DFT results

| Formula | Space group | Method | Coherence fraction κ_C/(κ_P + κ_C) at 300 K from r2SCAN BTE calculations [%] | Lattice thermal conductivity anisotropy ratio κ_max/κ_min at 300 K (BTE, r2SCAN) | Lattice thermal conductivity along the least conductive direction at 300 K (BTE, r2SCAN) [W m⁻¹ K⁻¹] | Average phonon linewidth-to-frequency ratio at 300 K from the Boltzmann transport equation with r2SCAN [%] | Mean κ_lat at T = 300 K obtained by solving the phonon Boltzmann equation with r2SCAN force constants [W m⁻¹ K⁻¹] |
|---|---|---|---|---|---|---|---|
| Ag2InGaTe2Se2 | Pc | Boltzmann equation in r2SCAN | 10.57 | 1.14 | 0.92 | 4.90 | 0.98 |